{"formula": "amorphous In2O3", "case": "O atom (bonded to 4 In at 2.15 to 2.19 Å), defect-free, quenched sample 1", "xc": "r2SCAN meta-GGA", "remark": "such values missed their lab check; a learned potential made the glass", "quadrupole coupling C_Q of ¹⁷O [MHz]": 2.32, "field-gradient asymmetry η": 0.43}
{"formula": "amorphous Ta2O5 with 4.7 OH per nm²", "case": "reaction O-H* + HfCp2Cl2 → O-Hf(C5H5)Cl2* + CpH (HfCp2Cl2 = dichlorobis(cyclopentadienyl)hafnium), 1.27 nm² cell", "xc": "ωB97M-V//r2SCAN+rVV10", "remark": "r2SCAN+rVV10 missed its lab check on barriers; one patch of a glass that a learned potential made; the slab has a lower form", "activation barrier (from the adsorbed state) [eV]": 1.41, "transition-state energy (relative to the separated reactants) [eV]": -0.18}